Relaxed structures from a DFT study of Fe on Al's site in Ga3AlP4 (P-43m)

They can include metastable forms and reference structures, such as a clean host or a free molecule. Learned potentials proposed many of the starting structures, and made any amorphous part.

A periodic cell (Al5FeGa18P24, charge -1, atomic moments summing to 3.5 μB), relaxed in r2SCAN with forces of up to 0.12 eV/Å left:
48
Lattice="-5.4595 -5.4595 5.4595 -5.4595 5.4595 5.4595 -5.4595 0 -10.9189" pbc="T T T"
P -9.548 -1.358 -6.828
P -6.818 1.363 -6.832
Al -5.456 0.008 -5.464
Ga -8.202 2.731 -5.485
Ga -8.204 -2.735 -5.444
P -9.586 -4.102 -4.124
P -6.82 -1.355 -4.097
P -9.555 1.365 -4.093
Ga -10.907 -2.734 -2.746
Ga -5.459 -2.719 -2.727
Ga -8.192 0.003 -2.731
Ga -2.707 0.018 -2.709
Ga -10.944 2.735 -2.741
P -6.831 -4.09 -1.37
P -9.559 -1.355 -1.359
P -4.091 -1.361 -1.361
P -12.294 1.364 -1.362
P -6.824 1.372 -1.368
P -9.557 4.097 -1.369
Ga -8.19 -2.722 -0.002
Al -10.93 0.008 0.001
Al -5.454 0.009 -0.001
Fe -0.003 0.003 0.001
Ga -8.191 2.74 -0.001
P -9.548 -4.09 1.367
P -12.291 -1.363 1.361
P -6.822 -1.357 1.359
P -9.557 1.371 1.366
P -4.087 1.365 1.359
P -6.824 4.097 1.367
Ga -10.92 -2.719 2.724
Ga -5.473 -2.734 2.743
Ga -13.674 0.019 2.706
Ga -8.188 0.004 2.729
Ga -2.707 -0.019 2.707
Ga -5.436 2.735 2.738
P -6.795 -4.103 4.121
P -9.56 -1.354 4.094
P -6.823 1.364 4.092
P -4.128 4.105 4.127
Ga -8.176 -2.734 5.44
Al -10.924 0.008 5.463
Al -5.46 -0.002 5.459
Ga -8.178 2.73 5.481
P -6.832 -1.358 6.826
P -9.561 1.363 6.83
P -6.795 4.103 6.792
Ga -8.214 -0.02 8.209

A periodic cell (Al5FeGa18P24, charge +1), relaxed in r2SCAN with forces of up to 0.12 eV/Å left:
48
Lattice="-5.4595 -5.4595 5.4595 -5.4595 5.4595 5.4595 -5.4595 0 -10.9189" pbc="T T T"
Ga -8.171 0.039 -8.198
P -6.837 1.392 -6.809
Ga -8.2 -2.737 -5.496
Al -5.468 0.003 -5.442
Ga -8.215 2.76 -5.431
P -9.658 -4.185 -4.2
P -6.844 -1.386 -4.1
P -9.549 1.363 -4.093
P -4.078 1.36 -4.072
Ga -10.882 2.759 -2.754
Ga -10.947 -2.74 -2.747
Ga -8.184 -0.012 -2.726
Ga -2.718 -0.026 -2.711
Ga -5.458 2.721 -2.725
P -9.552 -1.39 -1.382
P -4.112 -1.359 -1.361
P -12.28 1.39 -1.394
P -6.826 1.359 -1.362
P -9.556 4.11 -1.36
P -15.113 -1.251 -1.263
Ga -8.19 -2.747 -0.004
Al -10.916 0.003 -0.026
Al -5.469 0.003 0.025
Ga -8.19 2.725 -0.002
P -1.28 -1.262 1.272
P -12.271 -1.359 1.36
P -6.83 -1.392 1.379
P -9.552 1.357 1.358
P -4.104 1.39 1.391
P -6.821 4.11 1.357
Ga -5.433 -2.738 2.742
Ga -13.661 -0.023 2.707
Ga -8.194 -0.011 2.723
Ga -10.921 2.72 2.72
Ga -5.496 2.761 2.752
P -9.533 -1.388 4.095
P -4.081 -1.354 4.078
P -12.299 1.359 4.07
P -6.828 1.363 4.092
P -6.725 -4.185 4.196
Al -10.908 0.001 5.439
Ga -8.167 2.758 5.426
Fe -5.468 -5.45 5.465
Ga -8.178 -2.739 5.493
Al -5.459 0.009 5.459
P -6.838 -1.351 6.839
P -9.544 1.391 6.811
Ga -8.209 0.038 8.195

A periodic cell (Al5FeGa18P24, charge +1, atomic moments summing to 2 μB), relaxed in r2SCAN:
48
Lattice="-5.4595 -5.4595 5.4595 -5.4595 5.4595 5.4595 -5.4595 0 -10.9189" pbc="T T T"
P -9.555 -1.358 -6.821
P -6.816 1.363 -6.832
Ga -8.176 -2.731 -5.499
Al -5.453 -0.005 -5.457
Ga -8.164 2.736 -5.462
P -9.598 -4.157 -4.194
P -6.837 -1.373 -4.109
P -9.539 1.38 -4.109
P -4.084 1.363 -4.079
Ga -10.941 -2.753 -2.767
Ga -10.885 2.774 -2.774
Ga -13.621 0.02 -2.744
Ga -8.188 -0.005 -2.733
Ga -2.746 -0.03 -2.708
Ga -5.452 2.725 -2.721
P -6.843 -4.094 -1.386
P -9.554 -1.388 -1.39
P -4.122 -1.373 -1.356
P -12.264 1.395 -1.403
P -6.824 1.359 -1.36
P -9.545 4.105 -1.372
P -15.002 -1.286 -1.302
Ga -8.193 -2.739 -0.003
Al -10.909 0.006 -0.027
Al -5.471 0.001 0.026
Ga -8.185 2.724 0
P -1.364 -1.266 1.307
P -12.258 -1.371 1.351
P -6.83 -1.392 1.388
P -9.551 1.361 1.36
P -4.119 1.394 1.395
P -6.828 4.111 1.377
Ga -13.635 -0.036 2.705
Ga -8.192 -0.005 2.732
Ga -2.753 0.028 2.74
Ga -10.929 2.724 2.716
Ga -5.443 -2.751 2.766
Ga -5.487 2.769 2.769
P -9.556 -1.36 4.105
P -6.839 1.382 4.108
P -6.809 -4.14 4.206
Fe -5.461 5.435 5.441
Ga -8.218 -2.714 5.491
Al -10.929 0.008 5.456
Al -5.46 0.018 5.46
Ga -8.202 2.748 5.456
P -6.824 -1.357 6.818
P -9.558 1.37 6.839

A periodic cell (Al5FeGa18P24, charge +1, atomic moments summing to 3.5 μB), relaxed in r2SCAN with forces of up to 0.19 eV/Å left:
48
Lattice="-5.4595 -5.4595 5.4595 -5.4595 5.4595 5.4595 -5.4595 0 -10.9189" pbc="T T T"
P -6.852 1.385 -6.807
Ga -8.193 -2.76 -5.487
Al -5.485 -0.001 -5.454
Ga -8.19 2.776 -5.43
P -9.574 -4.173 -4.099
P -6.848 -1.39 -4.102
P -9.551 1.381 -4.102
P -4.107 1.365 -4.102
Ga -13.61 0.024 -2.766
Ga -2.763 -0.018 -2.763
Ga -10.94 -2.754 -2.734
Ga -8.189 -0.004 -2.737
Ga -5.455 2.723 -2.727
Ga -10.875 2.772 -2.741
P -9.549 -1.385 -1.383
P -15.025 -1.271 -1.352
P -4.122 -1.349 -1.376
P -12.262 1.384 -1.396
P -6.829 1.359 -1.369
P -9.549 4.112 -1.346
Ga -8.192 -2.74 -0.001
Al -10.901 0.004 -0.016
Al -5.479 0 0.017
Fe -0.001 0.001 -0.001
Ga -8.188 2.717 -0.001
P -6.829 4.113 1.346
P -6.832 -1.39 1.384
P -12.259 -1.348 1.373
P -1.358 -1.266 1.354
P -9.549 1.361 1.368
P -4.121 1.382 1.39
Ga -5.439 -2.758 2.733
Ga -8.191 -0.004 2.734
Ga -10.926 2.721 2.723
Ga -5.496 2.771 2.732
Ga -13.617 -0.019 2.759
Ga -2.768 0.03 2.763
P -6.819 -4.173 4.108
P -9.537 -1.384 4.1
P -4.108 -1.378 4.105
P -12.276 1.367 4.099
P -6.824 1.381 4.097
Ga -8.183 2.778 5.419
Ga -8.192 -2.755 5.479
Al -10.898 0.004 5.451
Al -5.462 0.014 5.46
P -6.815 -1.377 6.812
P -9.524 1.386 6.809

A periodic cell (Al5FeGa18P24, charge +3, atomic moments summing to 2.1 μB), relaxed in r2SCAN with forces of up to 0.13 eV/Å left:
48
Lattice="-5.4595 -5.4595 5.4595 -5.4595 5.4595 5.4595 -5.4595 0 -10.9189" pbc="T T T"
Ga -8.198 0.066 -8.174
P -6.833 1.387 -6.809
Ga -8.164 -2.705 -5.515
Al -5.469 0 -5.435
Ga -8.184 2.738 -5.392
P -9.619 -4.159 -4.161
P -12.296 -1.355 -4.08
P -6.839 -1.387 -4.089
P -9.55 1.36 -4.097
Ga -2.759 -0.055 -2.752
Ga -10.969 -2.71 -2.714
Ga -8.177 -0.015 -2.72
Ga -10.845 2.735 -2.728
Ga -5.464 2.712 -2.722
P -6.832 -4.092 -1.388
P -9.534 -1.393 -1.378
P -4.118 -1.354 -1.36
P -12.278 1.386 -1.384
P -6.83 1.361 -1.362
P -9.561 4.113 -1.354
P -15.097 -1.267 -1.277
Ga -8.188 -2.758 -0.002
Al -10.899 -0.001 -0.024
Al -5.482 0 0.02
Ga -8.19 2.717 -0.004
P -1.301 -1.282 1.289
P -9.547 -4.091 1.382
P -12.262 -1.351 1.358
P -6.843 -1.391 1.376
P -9.546 1.36 1.359
P -4.106 1.386 1.384
P -6.819 4.115 1.351
Ga -5.413 -2.707 2.709
Ga -13.621 -0.056 2.747
Ga -8.204 -0.017 2.717
Ga -10.915 2.712 2.716
Ga -5.536 2.735 2.72
P -9.541 -1.39 4.086
P -4.083 -1.359 4.078
P -6.83 1.359 4.093
P -6.761 -4.161 4.16
Al -10.908 0 5.431
Ga -8.192 2.737 5.39
Fe -5.468 -5.441 5.467
Ga -8.214 -2.707 5.512
Al -5.46 0.008 5.458
P -9.55 1.386 6.815
Ga -8.176 0.069 8.168

A periodic cell (Al5FeGa18P24, charge -3, atomic moments summing to 2.3 μB), relaxed in r2SCAN with forces of up to 0.11 eV/Å left:
48
Lattice="-5.4595 -5.4595 5.4595 -5.4595 5.4595 5.4595 -5.4595 0 -10.9189" pbc="T T T"
P -6.818 1.345 -6.852
P -9.597 4.129 -6.774
Al -5.449 0.008 -5.475
Ga -8.21 2.725 -5.523
Ga -8.223 -2.759 -5.418
P -9.608 -4.142 -4.148
P -6.809 -1.337 -4.098
P -9.566 1.382 -4.095
Ga -10.88 -2.762 -2.763
Ga -5.455 -2.688 -2.716
Ga -13.672 -0.051 -2.699
Ga -8.195 0.013 -2.74
Ga -2.698 0.051 -2.699
Ga -10.989 2.732 -2.746
P -6.827 -4.082 -1.361
P -4.066 -1.361 -1.353
P -9.564 -1.333 -1.357
P -6.825 1.383 -1.377
P -9.564 4.097 -1.391
P -12.302 1.35 -1.343
Ga -8.187 -2.681 -0.003
Al -10.928 0.006 0.019
Al -5.452 0.007 -0.02
Ga -8.19 2.769 -0.004
P -4.08 1.352 1.345
P -9.549 -4.083 1.352
P -12.312 -1.362 1.351
P -6.813 -1.33 1.355
P -9.551 1.383 1.372
P -6.821 4.094 1.389
Ga -10.922 -2.691 2.71
Ga -2.709 -0.051 2.696
Ga -13.68 0.049 2.694
Ga -8.185 0.011 2.736
Ga -5.392 2.734 2.748
Ga -5.498 -2.763 2.759
P -6.77 -4.141 4.146
P -4.105 -1.382 4.103
P -9.573 -1.337 4.096
P -6.818 1.381 4.096
Ga -8.158 -2.758 5.412
Al -10.936 0.007 5.474
Al -5.462 -0.01 5.46
Ga -8.173 2.723 5.52
Fe -5.466 5.449 5.464
P -6.815 -1.385 6.813
P -9.565 1.343 6.849
P -6.785 4.122 6.778

A periodic cell (Al5FeGa18P24, charge -2, atomic moments summing to 2.6 μB), relaxed in r2SCAN with forces of up to 0.16 eV/Å left:
48
Lattice="-5.4595 -5.4595 5.4595 -5.4595 5.4595 5.4595 -5.4595 0 -10.9189" pbc="T T T"
P -6.826 1.363 -6.838
Al -5.464 0.01 -5.472
Ga -8.218 2.75 -5.51
Ga -8.228 -2.76 -5.429
P -9.613 -4.15 -4.152
P -6.826 -1.356 -4.099
P -9.561 1.376 -4.097
Ga -10.888 -2.76 -2.766
Ga -10.972 2.749 -2.753
Ga -5.459 -2.711 -2.722
Ga -8.196 0.012 -2.737
Ga -2.696 0.041 -2.7
P -6.827 -4.088 -1.363
P -9.56 -1.354 -1.365
P -4.085 -1.359 -1.362
P -12.297 1.361 -1.362
P -6.821 1.373 -1.365
P -9.56 4.099 -1.374
Ga -8.191 -2.715 -0.001
Al -10.934 0.006 -0.002
Al -5.446 0.008 0.003
Fe -0.001 0 -0.001
Ga -8.19 2.751 -0.001
P -9.555 -4.091 1.361
P -12.296 -1.36 1.362
P -6.819 -1.356 1.363
P -9.559 1.374 1.363
P -4.08 1.362 1.362
P -6.821 4.098 1.372
Ga -10.921 -2.712 2.72
Ga -13.684 0.042 2.697
Ga -8.185 0.01 2.734
Ga -2.702 -0.048 2.701
Ga -5.489 -2.76 2.762
Ga -5.408 2.749 2.752
P -6.766 -4.15 4.148
P -9.556 -1.355 4.097
P -4.099 -1.366 4.097
P -6.821 1.375 4.095
P -4.151 4.149 4.148
Ga -8.152 -2.76 5.423
Al -10.92 0.01 5.469
Al -5.462 -0.005 5.46
Ga -8.164 2.749 5.507
P -6.823 -1.369 6.821
P -9.555 1.362 6.833
P -6.769 4.146 6.768
Ga -8.218 -0.045 8.215

A periodic cell (Al5FeGa18P24, atomic moments summing to 4.2 μB), relaxed in r2SCAN:
48
Lattice="-5.4595 -5.4595 5.4595 -5.4595 5.4595 5.4595 -5.4595 0 -10.9189" pbc="T T T"
P -6.828 1.372 -6.823
Ga -8.192 -2.731 -5.465
Al -5.462 0.006 -5.458
Ga -8.195 2.737 -5.456
P -9.57 -4.104 -4.109
P -6.826 -1.365 -4.097
P -9.552 1.365 -4.093
Ga -10.923 -2.73 -2.734
Ga -5.46 -2.727 -2.732
Ga -8.188 -0.002 -2.73
Ga -2.729 0.001 -2.729
Ga -10.913 2.736 -2.735
P -6.826 -4.089 -1.369
P -9.555 -1.365 -1.365
P -4.1 -1.359 -1.365
P -12.284 1.371 -1.371
P -6.826 1.368 -1.368
P -9.556 4.101 -1.362
Ga -8.189 -2.729 -0.002
Al -10.919 0.007 -0.003
Al -5.462 0.007 0.002
Ga -8.19 2.731 -0.002
P -1.35 -1.348 1.348
P -9.553 -4.088 1.366
P -12.281 -1.359 1.363
P -6.825 -1.366 1.364
P -9.553 1.368 1.365
P -4.096 1.371 1.37
P -6.825 4.1 1.361
Ga -10.92 -2.727 2.729
Ga -5.455 -2.731 2.731
Ga -13.652 0.001 2.726
Ga -8.192 -0.003 2.727
Ga -2.727 0.002 2.727
Ga -5.466 2.737 2.732
P -6.81 -4.104 4.106
P -9.555 -1.364 4.095
P -4.095 -1.362 4.094
P -6.827 1.365 4.091
Fe -5.463 -5.455 5.46
Ga -8.188 -2.732 5.461
Al -10.919 0.006 5.457
Al -5.461 0.005 5.459
Ga -8.186 2.736 5.452
P -6.827 -1.361 6.824
P -9.552 1.37 6.822
Ga -8.192 0.003 8.189
P -9.574 -1.344 9.571

A periodic cell (Al5FeGa18P24, charge +2, atomic moments summing to 1.1 μB), relaxed in r2SCAN with forces of up to 0.17 eV/Å left:
48
Lattice="-5.4595 -5.4595 5.4595 -5.4595 5.4595 5.4595 -5.4595 0 -10.9189" pbc="T T T"
Ga -8.182 0.071 -8.182
P -6.831 1.4 -6.798
Ga -8.175 -2.713 -5.506
Al -10.916 0.016 -5.458
Fe -10.925 -5.438 -5.448
Al -5.461 0.01 -5.434
Ga -8.196 2.759 -5.402
P -9.653 -4.165 -4.196
P -6.838 -1.376 -4.096
P -12.294 -1.346 -4.07
P -9.543 1.363 -4.09
Ga -10.951 -2.723 -2.725
Ga -8.173 -0.007 -2.716
Ga -2.734 -0.038 -2.727
Ga -5.455 2.725 -2.716
Ga -10.86 2.756 -2.746
P -6.836 -4.089 -1.391
P -9.542 -1.383 -1.377
P -4.117 -1.35 -1.358
P -12.271 1.397 -1.388
P -6.824 1.368 -1.358
P -9.556 4.115 -1.352
P -15.121 -1.254 -1.252
Ga -8.186 -2.743 -0.002
Al -10.901 0.01 -0.024
Al -5.475 0.01 0.027
Ga -8.187 2.727 0
P -1.269 -1.266 1.27
P -9.535 -4.085 1.392
P -6.83 -1.387 1.38
P -12.256 -1.349 1.362
P -9.547 1.367 1.362
P -4.108 1.4 1.392
P -6.819 4.117 1.356
Ga -5.422 -2.722 2.728
Ga -13.64 -0.039 2.729
Ga -8.197 -0.009 2.718
Ga -10.919 2.725 2.717
Ga -5.513 2.761 2.748
P -9.533 -1.378 4.096
P -4.078 -1.351 4.077
P -6.827 1.363 4.092
P -6.72 -4.164 4.201
Al -10.911 0.006 5.436
Ga -8.176 2.754 5.404
Ga -8.194 -2.714 5.509
P -9.547 1.397 6.805
Ga -8.191 0.071 8.182

A periodic cell (Al5FeGa18P24, charge +2, atomic moments summing to 2.9 μB), relaxed in r2SCAN:
48
Lattice="-5.4595 -5.4595 5.4595 -5.4595 5.4595 5.4595 -5.4595 0 -10.9189" pbc="T T T"
P -6.825 1.372 -6.822
Ga -8.165 -2.712 -5.515
Al -5.46 -0.002 -5.449
Ga -8.165 2.738 -5.435
P -9.579 -4.145 -4.163
P -12.274 -1.362 -4.101
P -6.834 -1.38 -4.1
P -9.546 1.382 -4.107
P -4.09 1.366 -4.076
Ga -13.608 0.033 -2.763
Ga -10.868 2.761 -2.758
Ga -10.95 -2.744 -2.744
Ga -8.187 -0.008 -2.735
Ga -2.76 -0.048 -2.735
Ga -5.464 2.719 -2.721
P -6.834 -4.089 -1.388
P -9.541 -1.392 -1.387
P -4.123 -1.364 -1.357
P -12.268 1.393 -1.399
P -6.83 1.355 -1.36
P -9.553 4.107 -1.365
P -15 -1.266 -1.318
Ga -8.192 -2.751 -0.001
Al -10.901 0.006 -0.028
Al -5.479 0.001 0.026
Ga -8.19 2.718 -0.001
P -1.38 -1.259 1.327
P -12.257 -1.36 1.351
P -6.838 -1.394 1.387
P -9.546 1.356 1.362
P -4.116 1.391 1.391
P -6.822 4.108 1.367
Ga -5.432 -2.745 2.742
Ga -13.618 -0.051 2.73
Ga -8.196 -0.011 2.734
Ga -10.917 2.719 2.716
Ga -5.501 2.756 2.748
Ga -2.768 0.042 2.759
P -9.558 -1.373 4.099
P -4.111 -1.362 4.096
P -6.831 1.382 4.1
P -6.816 -4.144 4.178
Al -10.923 0.007 5.449
Ga -8.204 2.743 5.424
Ga -8.221 -2.709 5.502
Al -5.462 0.02 5.46
Fe -5.46 5.439 5.456
P -9.549 1.375 6.828

A periodic cell (Al11FeGa36P48, charge -1, atomic moments summing to 3.5 μB), relaxed in r2SCAN:
96
Lattice="5.4595 10.9189 5.4595 5.4595 5.4595 -10.9189 -5.4595 10.9189 -5.4595" pbc="T T T"
P 1.363 15.013 -12.296
Ga 2.724 13.649 -10.926
Al -0.001 16.369 -10.929
Ga 2.73 19.108 -10.922
P 4.093 9.549 -9.555
P 1.36 12.28 -9.56
P -1.366 15.012 -9.556
P 4.096 15.011 -9.558
P 1.36 17.74 -9.56
P 4.095 20.472 -9.553
Ga 5.483 8.173 -8.204
Ga 2.732 10.914 -8.195
Ga -0.007 13.637 -8.188
Ga 5.467 13.65 -8.185
Ga 2.731 16.376 -8.192
Ga 5.464 19.105 -8.188
Ga 2.729 21.836 -8.185
Ga 5.433 24.571 -8.2
P 4.098 6.82 -6.83
P 1.363 9.553 -6.827
P 6.824 9.559 -6.825
P -1.371 12.279 -6.821
P 4.097 12.279 -6.824
P 1.362 15.011 -6.831
P 6.835 15.011 -6.823
P 4.099 17.736 -6.823
P 1.362 20.468 -6.825
P 6.824 20.475 -6.826
P 4.095 23.192 -6.813
Ga 2.731 8.179 -5.466
Al -0.01 10.91 -5.461
Al 5.461 10.912 -5.458
Ga 2.729 13.645 -5.462
Al 0.001 16.37 -5.459
Al 5.471 16.369 -5.459
Ga 2.734 19.104 -5.458
Ga 8.204 19.091 -5.482
Al 5.457 21.826 -5.46
Ga 2.724 24.557 -5.457
Ga -2.745 13.633 -5.437
Ga 8.203 13.651 -5.433
P 1.36 6.822 -4.101
P -1.377 9.554 -4.098
P 4.09 9.552 -4.098
P -4.125 12.271 -4.126
P 1.36 12.28 -4.1
P 6.813 12.274 -4.094
P -1.366 15.019 -4.095
P 4.094 15.01 -4.097
P 9.574 15.019 -4.113
P 1.366 17.733 -4.108
P 6.83 17.737 -4.099
P 4.096 20.471 -4.092
Ga -2.753 10.942 -2.753
Ga 2.724 5.454 -2.729
Ga -0.008 8.19 -2.736
Ga 5.456 8.184 -2.73
Ga 2.727 10.916 -2.728
Ga -0.004 13.648 -2.73
Ga 5.461 13.644 -2.725
Ga -2.723 16.385 -2.722
Ga 2.733 16.377 -2.731
Ga 8.21 16.355 -2.748
Ga 0.028 19.111 -2.717
Ga 5.463 19.097 -2.736
Ga 2.71 21.814 -2.709
P 1.365 4.091 -1.367
P -1.364 6.821 -1.364
P 4.095 6.819 -1.363
P 1.36 9.552 -1.364
P -1.365 12.281 -1.366
P 4.096 12.276 -1.361
P 1.365 15.012 -1.367
P 6.827 15.012 -1.364
P -1.359 17.746 -1.361
P 4.106 17.733 -1.366
P 1.346 20.479 -1.346
Al -0.001 5.448 -0.001
Ga 2.734 8.191 0.007
Al 0.001 10.922 0.001
Al 5.46 10.91 0.011
Ga 2.731 13.646 0.003
Al 0.002 16.379 0.001
Al 5.459 16.367 -0.003
Ga 2.719 19.111 -0.026
Fe 0.001 21.819 0.001
P 1.361 6.821 1.36
P 4.096 9.551 1.375
P 1.367 12.28 1.365
P 6.82 12.279 1.369
P 4.094 15.015 1.364
P 1.361 17.748 1.36
Ga 5.438 13.632 2.744
Ga 2.723 16.381 2.722
Ga 2.756 10.941 2.756
P 4.128 12.267 4.127

A periodic cell (Al11FeGa36P48, charge +1, atomic moments summing to 3.6 μB), relaxed in r2SCAN:
96
Lattice="5.4595 10.9189 5.4595 5.4595 5.4595 -10.9189 -5.4595 10.9189 -5.4595" pbc="T T T"
Ga 0.009 13.66 -13.655
P 1.365 15.018 -12.286
Ga 2.736 8.199 -10.916
Al 0.004 10.931 -10.914
Ga 2.732 13.657 -10.918
Al 0.004 16.383 -10.92
Ga 2.729 19.11 -10.92
P 4.098 9.56 -9.557
P 1.365 12.293 -9.552
P -1.365 15.021 -9.553
P 4.096 15.02 -9.555
P 1.361 17.748 -9.555
P 4.095 20.475 -9.557
Ga 2.739 5.487 -8.198
Ga -0.002 8.202 -8.185
Ga 5.459 8.195 -8.195
Ga -2.734 10.945 -8.184
Ga 2.731 10.929 -8.189
Ga 0.003 13.663 -8.187
Ga 5.461 13.658 -8.19
Ga 2.73 16.387 -8.192
Ga 5.458 19.113 -8.187
Ga 2.735 21.846 -8.195
P 4.1 6.83 -6.823
P 1.368 9.562 -6.827
P 6.828 9.555 -6.832
P -1.362 12.289 -6.821
P 4.096 12.291 -6.827
P 1.366 15.026 -6.821
P 6.826 15.026 -6.828
P 4.093 17.748 -6.821
P 1.365 20.484 -6.829
P 6.827 20.475 -6.826
P 4.096 23.207 -6.826
Ga 2.738 2.744 -5.464
Al 0.008 5.471 -5.458
Ga -2.732 8.2 -5.455
Ga 2.734 8.204 -5.459
Al 0.001 10.923 -5.457
Al 5.463 10.926 -5.47
Ga -2.732 13.654 -5.462
Ga 2.73 13.657 -5.46
Ga 8.194 13.661 -5.473
Al -0.008 16.385 -5.459
Al 5.459 16.386 -5.46
Ga 2.723 19.116 -5.461
P 1.369 6.833 -4.097
P -1.366 9.559 -4.096
P 4.1 9.567 -4.095
P -4.117 12.262 -4.117
P 1.366 12.288 -4.101
P 6.829 12.29 -4.101
P -1.371 15.014 -4.092
P 4.092 15.024 -4.096
P 9.575 15.03 -4.119
P 1.361 17.748 -4.094
P 6.823 17.753 -4.1
P 4.085 20.477 -4.092
Ga 0.007 2.74 -2.727
Ga -2.726 5.471 -2.728
Ga 2.731 5.47 -2.731
Ga 0.002 8.198 -2.729
Ga 5.461 8.198 -2.732
Ga -2.73 10.928 -2.731
Ga 2.73 10.928 -2.731
Ga 0 13.651 -2.732
Ga 5.46 13.657 -2.739
Ga 2.727 16.386 -2.726
Ga -0.008 19.119 -2.729
P 1.365 4.1 -1.363
P -1.361 6.831 -1.364
P 4.094 6.832 -1.366
P 1.366 9.562 -1.366
P -1.363 12.288 -1.364
P 4.101 12.289 -1.369
P 1.364 15.016 -1.368
P 6.83 15.017 -1.377
P -1.363 17.745 -1.366
P 4.097 17.747 -1.365
P 1.342 20.489 -1.345
Fe 0.003 0.004 0
Al 0.004 5.472 0.002
Ga 2.73 8.198 -0.001
Al 0.004 10.926 0.002
Al 5.461 10.926 -0.003
Ga 2.733 13.654 -0.004
Al 0.001 16.38 -0.002
P 1.366 6.834 1.364
P 4.094 9.565 1.364
P 1.367 12.296 1.364
P 6.822 12.292 1.362
P 4.096 15.014 1.366
P 1.365 17.743 1.362
Ga 2.729 5.468 2.728
Ga 2.735 10.935 2.732
P 4.122 12.262 4.121

A periodic cell (Al11FeGa36P48, charge -2, atomic moments summing to 2.6 μB), relaxed in r2SCAN:
96
Lattice="5.4595 10.9189 5.4595 5.4595 5.4595 -10.9189 -5.4595 10.9189 -5.4595" pbc="T T T"
P 1.363 15.007 -12.303
Ga 2.719 13.645 -10.933
Al -0.002 16.361 -10.937
Ga 2.732 19.106 -10.925
P 4.095 9.536 -9.558
P 1.361 12.271 -9.563
P -1.365 15.005 -9.556
P 4.098 15.001 -9.561
P 1.359 17.734 -9.562
P 4.097 20.468 -9.555
Ga 5.502 8.148 -8.221
Ga 2.735 10.9 -8.2
Ga -0.011 13.624 -8.187
Ga 5.473 13.646 -8.179
Ga 2.734 16.369 -8.195
Ga -0.003 19.098 -8.189
Ga 5.468 19.102 -8.189
Ga 2.73 21.834 -8.185
Ga 5.41 24.586 -8.221
P 4.099 6.812 -6.835
P 1.364 9.545 -6.827
P 6.824 9.555 -6.828
P -1.374 12.271 -6.821
P 4.098 12.27 -6.825
P 1.361 15.005 -6.834
P 6.843 15.002 -6.822
P 4.103 17.727 -6.825
P 1.364 20.463 -6.824
P 6.828 20.47 -6.827
P 4.095 23.19 -6.813
Ga 2.733 8.165 -5.472
Al -0.016 10.901 -5.463
Al 5.466 10.905 -5.456
Ga 2.731 13.639 -5.463
Al 0.004 16.365 -5.454
Al 5.481 16.361 -5.46
Ga 2.742 19.098 -5.457
Ga 8.221 19.064 -5.501
Al 5.457 21.815 -5.467
Ga 2.718 24.544 -5.451
Ga -2.761 13.608 -5.418
Ga 8.226 13.665 -5.409
P -4.149 12.226 -4.151
P 1.357 6.812 -4.1
P -1.382 9.548 -4.099
P 4.087 9.545 -4.1
P 1.359 12.274 -4.102
P 6.813 12.271 -4.092
P -1.367 15.014 -4.097
P 4.097 15.004 -4.097
P 9.606 15.058 -4.145
P 1.369 17.731 -4.108
P 6.836 17.729 -4.1
P 4.105 20.464 -4.096
Ga -2.764 10.956 -2.765
Ga 8.22 16.324 -2.761
Ga 2.719 5.441 -2.726
Ga -0.013 8.186 -2.742
Ga 2.725 10.91 -2.727
Ga -0.005 13.646 -2.729
Ga 5.463 13.638 -2.719
Ga -2.715 16.385 -2.716
Ga 2.736 16.375 -2.731
Ga 0.053 19.125 -2.694
Ga 5.468 19.084 -2.743
Ga 2.699 21.784 -2.699
P 1.362 4.077 -1.366
P -1.364 6.813 -1.366
P 4.096 6.811 -1.363
P 1.36 9.541 -1.364
P -1.361 12.276 -1.363
P 4.096 12.268 -1.359
P 1.365 15.008 -1.365
P 6.824 15.004 -1.356
P -1.356 17.75 -1.358
P 4.107 17.73 -1.366
P 1.316 20.517 -1.314
Al -0.001 5.436 -0.002
Ga 2.74 8.187 0.013
Al 0.001 10.918 -0.001
Al 5.46 10.902 0.02
Ga 2.73 13.643 0.007
Al 0.003 16.383 0.001
Al 5.453 16.356 -0.003
Ga 2.699 19.126 -0.05
Fe 0.001 21.823 0
P 1.362 6.814 1.36
P 4.098 9.542 1.382
P 1.362 12.273 1.36
P 6.821 12.27 1.374
P 4.093 15.01 1.367
P 1.359 17.753 1.357
Ga 2.716 16.379 2.715
Ga 2.765 10.952 2.764
Ga 5.42 13.605 2.76
P 4.149 12.223 4.147
